{"compound": "wolframite-type ScNbO4", "space_group": "P2/c", "system": "Re substituting for Nb, 25% Re", "method": "r²SCAN+D3(BJ)-ATM", "net spin moment of the cell [μB]": 2, "largest spin moment on one atom [μB]": 1.014}
{"compound": "tetragonal zircon BiVO4", "space_group": "I41/amd", "system": "W substituting for V, 12.5% W", "method": "r²SCAN", "net spin moment of the cell [μB]": 1, "largest spin moment on one atom [μB]": 0.718}
{"compound": "HgGaAlS3Se", "space_group": "P1", "system": "Tl substitutional on Hg, 1 of 5 replaced", "method": "GGA-PBEsol", "remark": "doubtful: the moment doesn't fit the electron count, so bands are partly filled on this k-mesh", "net spin moment of the cell [μB]": 0.861, "largest spin moment on one atom [μB]": 0.165}
{"compound": "MgAc2O4", "space_group": "I4/mmm", "system": "neutral Ac monovacancy, supercell of 35 atoms", "method": "r²SCAN", "net spin moment of the cell [μB]": 3, "largest spin moment on one atom [μB]": 0.316}
{"compound": "NaZr2VF11", "space_group": "C2/m", "system": "Ta substitutional on vanadium, 1 of 4 replaced", "method": "GGA-PBEsol", "net spin moment of the cell [μB]": 6, "largest spin moment on one atom [μB]": 2.285}
{"compound": "Mg2MnI6", "system": "neutral I monovacancy in a sheet, supercell of 36 atoms", "method": "GGA-PBEsol", "net spin moment of the cell [μB]": 19, "largest spin moment on one atom [μB]": 4.341}
{"compound": "SrB4O7", "space_group": "Pmn21", "system": "Zn substitutional on B (site 2 of 2), 1 of 16 replaced", "method": "r²SCAN-L", "net spin moment of the cell [μB]": 1, "largest spin moment on one atom [μB]": 0.324}
{"compound": "Rh3Ni", "space_group": "Pm-3m", "system": "Pt substituting for Ni, 1 in 8", "method": "GGA-PBEsol", "remark": "doubtful", "net spin moment of the cell [μB]": 12.42}